perovskite superlattice with BaTiO3 and CaTiO3 layered parallel to the (111) plane, 1 and 1 cation planes in turn, stress-free, space group R3 by HSE06 on r2SCAN+rVV10 geometries (remark: not checked against measurements) -> calculated band gap 4.13 eV
wurtzite AlN co-doped with Mg (16.7% of cation sites) and Zr (16.7% of cation sites), film orientation (0001), -2% biaxial strain, single quasi-random Al32Mg8Zr8N48 supercell, lowest unconstrained path located for switching 48 formula units by HSE06 on r2SCAN+rVV10 geometries -> calculated band gap (at the transition state) 3.17 eV
orthorhombic antipolar Hf0.5Zr0.5O2 (space group No. 61, Pbca) containing lutetium on 6.25% of its cation sites and charge-balancing oxygen vacancies on 1.56% of its O sites, polar-phase (001) in-plane lattice, ε∥ = +2%, this phase in its lowest-energy epitaxial orientation, single quasirandom Hf15Zr15Lu2O63 supercell by r2SCAN+rVV10 (remark: not checked against measurements) -> calculated band gap (counting any defect levels) 3.90 eV
SrZrO3 perovskite with 1 W on Zr sites and 1 strontium vacancy per 8 f.u., lowest-energy configuration found, zero stress, space group P1 by DD-PBE0 on r2SCAN+rVV10 geometries (remark: not checked against measurements) -> calculated band gap 4.30 eV
wurtzite GaN with Li on 8.33% of the cation sites and Hf on 16.7% of the cation sites, stress-free, one quasi-random Ga36Hf8Li4N48 cell, uniform polarization reversal through the layered hexagonal structure by HSE06 on r2SCAN+rVV10 geometries -> calculated band gap (at the transition state) 2.10 eV
sphalerite-type AlN with In and Gd occupying 8.33% and 8.33% of the cation sublattice, respectively, zero pressure, one Al40In4Gd4N48 SQS by HSE06 on r2SCAN+rVV10 geometries (remark: this method missed its lab check; 4f levels left out) -> calculated band gap (counting any defect levels) 4.09 eV
charge-compensated Er-doped HfO2, space group Pbcn (No. 60), 6.25% cation-site doping, 1.56% of O sites vacant, polar-phase (001) in-plane lattice, ε∥ = -2%, this phase in its lowest-energy epitaxial orientation, single quasirandom Hf30Er2O63 supercell by HSE06 on r2SCAN+rVV10 geometries (remark: not checked against measurements; 4f levels left out) -> calculated band gap (counting any defect levels) 4.98 eV
RP-type layered perovskite Ca4Zr3O10, (001) film at +2% biaxial strain, space group Pc by HSE06 on r2SCAN+rVV10 geometries (remark: not checked against measurements; the Ruddlesden-Popper cell can't hold tilts that may lower it) -> calculated band gap 5.49 eV
antipolar orthorhombic (Pbca) Hf0.5Zr0.5O2 with Ge on 6.25% of the cation sites and Ti on 6.25% of the cation sites, stress-free, one quasi-random Hf14Zr14Ge2Ti2O64 cell by r²SCAN (remark: not checked against measurements) -> calculated band gap (counting any defect levels) 3.20 eV
Hf0.75Zr0.25O2, tetragonal, S.G. P42/nmc, 3.12% of cation sites occupied by Si, zero pressure, one Hf23Zr8SiO64 SQS by HSE06 on r2SCAN+rVV10 geometries (remark: not checked against measurements; the tetragonal cell is distorted, and is tetragonal only on average) -> calculated band gap (counting any defect levels) 5.80 eV
parallel bilayer ZnCl2 (CdI2 prototype) in the eclipsed AA stacking AbC AbC, stacking sequence read from the bottom up, capital letters denote anions by HSE06 on r2SCAN+rVV10 geometries (remark: not checked against measurements) -> calculated band gap 6.03 eV
an α-In2Se3-type monolayer of Ga2S2Se (S-Ga-S-Ga-Se from the bottom), the polar form is the one with its fourfold metal below, in the reversed form with its fourfold metal above, on the polar form's lattice by PBEsol (remark: not checked against measurements) -> calculated band gap 1.88 eV